Calculated properties

## α-cristobalite SiO2(101) slab bearing 4.9 single silanols (≡Si-OH) per square nanometer of surface, band of the symmetric N-C stretch of CH3 bonded to N (mixed with the torsion of OH bonded to Si; Si-O stretch of OH bonded to Si; the lower in wavenumber of 2 such; one mode per cell) at the reacting site after the step O-H* + SiMe2(NMe2)2 → O-SiMe(NMe2)2* + CH4, 1.6 nm² cell
GGA-PBEsol results
remark: not checked against measurements; the product may have lower forms; rough, from few k-points
integrated IR absorption intensity per cell, summed over both in-plane polarisations: 130 km/mol

## polar o-phase (Pca21) Hf0.5Zr0.5O2 (011) film with 8 layers of metal ions and vacuum on both sides, polar axis c, Hf and Zr in alternate planes, 1×2 cell, with 3 × (OH⁻ added on the positive face and H⁺ added on the negative face) per 75 Å² cell
r²SCAN+rVV10 results
remark: not checked against measurements; it may have no barrier to the lower form; only metastable
average Bader charge per cation in cation layer 2 from the P+ surface: 2.67 e

## gas-phase dissociative electron attachment e⁻ + AsMe2(NEtMe) → AsMe(NEtMe) + CH3⁻
r²SCAN-D4//ωB97X-D3(BJ) results
remark: not checked against measurements
0 K thermochemical threshold energy: 2.47 eV

## orthorhombic Hf0.5Zr0.5O2(100) film on an amorphous SiO2 substrate, Si atom (bonded to 4 O at 1.57 to 1.65 Å; 3.5 Å from the defect's centre; 0.9 Å into the amorphous SiO2 from the interface) at an O vacancy with 2 Al in place of Hf and Zr beside it (charge 0; 1.1 Å into the orthorhombic Hf0.5Zr0.5O2 from the interface) in a stack
PBEsol ΔSCF on HSE06 geometries results
remark: atoms' shifts narrowly missed their lab check; one small model of the interface; the alloy is an ordered stand-in; the frozen core made Si's shifts 12% too large in test molecules
Si 2p core-electron binding energy shift (ΔCEBE), zeroed at the interior average of the amorphous SiO2 film without the defect: 0.09 eV
initial-state component of the Si 2p binding-energy shift, referenced to the average peak position inside the pristine a-SiO2: 0.47 eV
screening contribution to the Si 2p binding-energy shift with respect to the average inside the a-SiO2 without the defect: -0.38 eV

## 2×2 In adatom structure of clean InN(000-1), reaction N2H4(g) → NH2* + NH2* (dissociative adsorption; NH2 goes to the In adatom and NH2 to the N rest atom) at an adatom and the nearest rest atom (bare In and bare N), 1.30 nm² cell
transition-state theory on HSE06-D3(BJ)//r²SCAN+rVV10 results
remark: r2SCAN+rVV10 missed its lab check on barriers
log10 of the reaction rate per free site in s⁻¹ from the gas at 1 Torr and 400 °C: 2.0
log10 of the reaction rate per free site in s⁻¹ from the gas at 1 Torr and 550 °C: 2.2
log10 of the reaction rate per free site in s⁻¹ from the gas at 1 Torr and 700 °C: 2.3
log10 of the rate coefficient in s⁻¹ for crossing the barrier out of the adsorbed state at 400 °C: 2.3
log10 of the rate coefficient in s⁻¹ for crossing the barrier out of the adsorbed state at 550 °C: 4.4
log10 of the rate coefficient in s⁻¹ for crossing the barrier out of the adsorbed state at 700 °C: 5.8

## H-terminated Si(100)-(2×1) (one H per dimer atom), O atom (in Cl2OV; bonded to V) of the adsorbed product of the step Si-H* + VOCl3 → Si-VOCl2* + HCl, coverage 0.85 per nm²
HSE06 ΔSCF on r²SCAN+rVV10 geometries results
remark: not checked against measurements; the product may have lower forms; less sure, as electrons probably drifted into a level that the hole pulls down
O 1s core-electron binding energy shift (ΔCEBE) relative to O bound to V in an isolated VOCl3 molecule: -3.19 eV

## hexafluorobutadiene adsorbed on GaN(0001), with OH on three in four of the top Ga atoms and H2O on the rest, coverage 0.95 per nm², intact
r²SCAN+rVV10 results
remark: the slab has an unscreened polarization field; the surface is metastable, as it has a lower form; at best metastable, as a reacted form is lower in r2SCAN+rVV10
minimum nonbonded F(ads)···H(surf) distance: 2.38 Å

## gas-phase ligand exchange Nb((CH3)3CN)(N(CH3)2)3 + Al(CH3)2Cl → Nb((CH3)3CN)(N(CH3)2)2Cl + Al(N(CH3)2)(CH3)2
PW6B95-D3(BJ)//ωB97X-D3(BJ) results
remark: not checked against measurements
H(products) − H(reactants) at 298 K: -25.3 kJ/mol

## MoOBr4(ads) → MoBr4(ads) + O(ads) on Si-terminated Mo5Si3(110)
rev-vdW-DF2 results
remark: this method missed its lab check; the barrier may be far too high, as the path may not begin at the reactant's lowest pose
transition-state energy relative to the adsorbed reactant: 0.82 eV
transition-state energy relative to the gas-phase reactant: -3.04 eV

## OH/H-terminated GaAs(110), with one OH per surface Ga and one H per surface As, reaction O-H* + SiH3(NiPr2) → O-SiH3* + HNiPr2 (first ligand exchange), 1.35 nm² cell
HSE06-D3(BJ)//r²SCAN+rVV10 results
remark: not checked against measurements
pre-reaction adsorption energy, negative when bound: -0.71 eV
energy of the separated products relative to the separated reactants: -0.87 eV
E_rxn with the gaseous product still adsorbed, relative to the separated reactants: -1.39 eV
energy cost of desorbing the gaseous product from the surface: 0.52 eV

## alpha-Ga2O3 (space group R-3c), Ni atom occupying a Ga lattice site, charge -1, 2 unpaired electrons, no free-carrier scattering, 1e20 defects/cm³, averaged over directions
r²SCAN + T-matrix and Boltzmann transport results
remark: this method missed its lab check on dopants that give free carriers; the defect's scattering is probably a little low; leaves out scattering by the defect's spin or reorientation
drop in κ_lat at room temperature: 1.6 %
1/κ_defective − 1/κ_pristine at room temperature: 1.0 m K/kW

## Re/RuAl(110) (single adatom, bare surface), unreacted with the surface
GGA-PBEsol results
remark: the same calculation in r2SCAN+rVV10 missed its lab check
−E_ads, relative to the free atom (positive for stable adsorption): 6.51 eV